Q: What does DFT (r2SCAN) give for Ca2BiMnO6 (space group P21/c)?
A: The theoretical density is 5.97 g cm⁻³, the E_compound − E_competing phases is 70 meV atom⁻¹, the cohesive energy is 4.93 eV/atom and the density of states at the Fermi level is 0.18 per eV per atom.

Q: What does DFT (r2SCAN) give for La₃FeO₆ (space group Cmc2₁)?
A: The theoretical density is 5.96 g cm⁻³, the E_compound − E_competing phases is 1 meV atom⁻¹ and the cohesive energy is 6.59 eV/atom.

Task: estimate the DFT (r2SCAN) result for ThNi₂B₂ (space group I4/mmm).
Answer: theoretical density 9.59 g cm⁻³, E_compound − E_competing phases 128 meV atom⁻¹, cohesive energy 5.95 eV/atom and density of states at the Fermi level 0.70 per eV per atom

Q: What does DFT (r2SCAN) give for MnNi5 (space group Cmmm)?
A: The theoretical density is 8.78 g cm⁻³, the E_compound − E_competing phases is 7 meV atom⁻¹, the cohesive energy is 4.53 eV/atom and the density of states at the Fermi level is 0.63 per eV per atom.

Task: estimate the DFT (r2SCAN) result for CaCN₂ (space group R-3m).
Answer: theoretical density 2.29 g cm⁻³ and E_compound − E_competing phases -457 meV atom⁻¹
Measurements on it find a density of 2.292 g/cm³ (293 K).

Q: What does DFT (r2SCAN) give for SrNiAs₂ (space group Cmcm)?
A: The theoretical density is 6.16 g cm⁻³, the E_compound − E_competing phases is -2 meV atom⁻¹, the cohesive energy is 3.85 eV/atom and the density of states at the Fermi level is 0.33 per eV per atom.

Q: What does r2SCAN+D4 give for AuGeTe (space group Pmn2₁)?
A: The theoretical density is 8.50 g cm⁻³, the E_compound − E_competing phases is 42 meV atom⁻¹ and the density of states at the Fermi level is 0.32 per eV per atom.

Task: estimate the r2SCAN+rVV10 result for Ca₂MnAs₂ (space group Ibam).
Answer: theoretical density 3.99 g cm⁻³, E_compound − E_competing phases -20 meV atom⁻¹ and cohesive energy 3.98 eV/atom

Task: estimate the r2SCAN+rVV10 result for Mo2TeSe3 (space group P3m1).
Answer: theoretical density 7.06 g cm⁻³, E_compound − E_competing phases 21 meV atom⁻¹ and cohesive energy 4.39 eV/atom

Task: estimate the DFT (r2SCAN) result for Zr₄PdGa (space group I422).
Answer: theoretical density 7.40 g cm⁻³, E_compound − E_competing phases 22 meV atom⁻¹, cohesive energy 5.43 eV/atom and density of states at the Fermi level 1.01 per eV per atom

Task: estimate the r2SCAN+rVV10 result for Bi₄(P₂Se₆)₃ (space group P-1).
Answer: theoretical density 5.45 g cm⁻³, E_compound − E_competing phases -52 meV atom⁻¹ and cohesive energy 3.11 eV/atom

Q: What does DFT (r2SCAN) give for Y₃RhSi₃ (space group C2/m)?
A: The theoretical density is 5.32 g cm⁻³, the E_compound − E_competing phases is -5 meV atom⁻¹, the cohesive energy is 5.54 eV/atom and the density of states at the Fermi level is 0.52 per eV per atom.